InAl3N3P (P3m1, No. 156), selenium replacing phosphorus, 1 in 4 by LDA => density of states N(E) averaged over approximately EF ± 0.4 eV 0.078 states/eV per atom
Mg4La2PtLi (Pm, No. 6) by HSE06 => density of states N(E) averaged over approximately EF ± 0.4 eV 0.507 states/eV per atom
MgSc2Au4In (R-3m, No. 166) by r2SCAN+SOC => density of states N(E) averaged over approximately EF ± 0.4 eV 0.438 states/eV per atom
HfAgZn14 (Amm2), neutral Zn vacancy (next to 12 Zn), 32-atom cell by r2SCAN+D3(BJ)-ATM+SOC => density of states N(E) averaged over approximately EF ± 0.4 eV 0.305 states/eV per atom
CaAuAl (P31m, No. 157) by r²SCAN => density of states N(E) averaged over approximately EF ± 0.4 eV 0.499 states/eV per atom
CsFe2P2 (I4/mmm, No. 139) by r²SCAN => density of states N(E) averaged over approximately EF ± 0.4 eV 0.787 states/eV per atom
ZrNiCuAl (P-3m1, No. 164), cadmium replacing aluminum (next to 6 Ni), 1 in 8 by HSE03 => density of states N(E) averaged over approximately EF ± 0.4 eV 0.476 states/eV per atom
NbCo3Al2 (P4/mmm, No. 123) by HSE12s => density of states N(E) averaged over approximately EF ± 0.4 eV 0.357 states/eV per atom